Simulation summary

At the DFT (r2SCAN) level, K2Be(C2O4)2 [Pnma] (at 300 K) shows a % of heat-carrying phonon scattering from 4ph processes of 9 and a 100 × κC/(κP + κC) of 28. According to r²SCAN+rVV10, monoclinic Ir1 O6 Pt2 [C2/m] has a computed SOC-included band gap Eg of the monolayer of 0.59 eV. At the r²SCAN+SOC level, rhombohedral Ga2 O5 Zn2 [R3m] shows a thermoelectric power of the undoped crystal at 900 K with density-of-states scattering of -914 μV/K. According to r²SCAN+SOC, orthorhombic Fe4 P4 Sc3 [Immm] has a m_orb(Fe) for M ∥ a of 0.057 Bohr magnetons and an orbital magnetic moment of iron with spins along the b axis of 0.060 Bohr magnetons. According to hybrid DFT (HSE06), La3Ni2O6 [I4/mmm] has a magnitude of the largest Ni magnetic moment within atomic spheres of 1.42 Bohr magnetons. At the r²SCAN+rVV10 level, the 197Au Mössbauer spectrum of Y6AuSb2 [P-62m] shows a quadrupole splitting (QS) at the Au site of 1.63 mm/s, an EFG tensor eigenvalue Vzz for Au of 15.4 ×10²¹ V/m² and a ηQ(Au) of 0.00. According to r²SCAN+rVV10, Au-197 Mossbauer data on rhombohedral Au1 Cl3 Cs8 I4 [R-3m] has a quadrupole splitting (QS) at the Au site of -0.22 mm/s, an EFG tensor eigenvalue Vzz for Au of -2.06 ×10²¹ V/m² and a ηQ(Au) of 0.00. At the DFT (r2SCAN) level, tetragonal Mg8 Pt1 [I4/mmm] shows an EFG tensor eigenvalue Vzz for Pt of 6.42 ×10²¹ V/m² and a ηQ(Pt) of 0.00. According to DFT (r2SCAN), tetragonal Ir2 Mg1 Zr2 [P4/mbm] has an EFG tensor eigenvalue Vzz for Ir of 10.0 ×10²¹ V/m², a ηQ(Ir) of 0.08, an abs(CQ) for Ir of 197 MHz and a highest NQR transition frequency for Ir of 98.7 MHz. At the hybrid DFT (HSE06) level, a Cr substitutional on Si (CrSi) in Si₃N₄ glass (mean over sites) (remark: this method failed its lab check in oxides; a learned potential made the glass) shows a donor level (1+/0) above Ev of 0.83 eV and a donor ionization energy (1+/0) of 3.38 eV. According to DFT (r2SCAN), tetragonal La2 O5 Os1 [I4/m] has an EFG tensor eigenvalue Vzz for Os of 75.9 ×10²¹ V/m² and a ηQ(Os) of 0.00. According to r²SCAN+rVV10 with HSE06 band edges, a Mo substitutional on vanadium (Mo_V) in orthorhombic AgVO₃·H₂O [Pnma] (in the growth that favours it most) has an E_f(q = +1, EF = E_VBM) of -1.14 eV, an E_f(q = 0, EF = E_VBM) of 1.21 eV and an E_f(q = -1, EF = E_VBM) of 3.93 eV. At the r²SCAN+rVV10 level, triclinic Ag2 Au1 Hg1 I6 [P1] shows an abs(CQ) for Au of 182 MHz and a highest NQR transition frequency for Au of 97.3 MHz. At the DFT (r2SCAN) level, laffittite (AgHgAsS₃) shows an rms vibrational amplitude of Ag in the a direction at 298 K of 0.168 Å, an rms displacement of Ag along the b axis at 298 K of 0.199 Å, a root-mean-square displacement of silver along the c axis at 298 K of 0.184 Å, an rms vibrational amplitude of Hg in the a direction at 298 K of 0.181 Å, an rms displacement of Hg along the b axis at 298 K of 0.157 Å and a root-mean-square displacement of mercury along the c axis at 298 K of 0.168 Å. At the r²SCAN+rVV10 level, monoclinic Au2 Cl8 Hg1 [C2/c] shows an EFG tensor eigenvalue Vzz for Hg of 2.44 ×10²¹ V/m², a ηQ(Hg) of 0.73, an abs(CQ) for Hg of 22.8 MHz, a highest NQR transition frequency for Hg of 12.4 MHz, an EFG tensor eigenvalue Vzz for Au of -3.22 ×10²¹ V/m² and a ηQ(Au) of 0.90. At the r²SCAN+rVV10 with HSE06 band edges level, Pa-3 PtAs2(110) on Pm-3m Ca3PN(110) shows a valence band step from Ca₃PN to PtAs₂ of -0.22 eV and a conduction band step from Ca₃PN to PtAs₂ of -1.20 eV.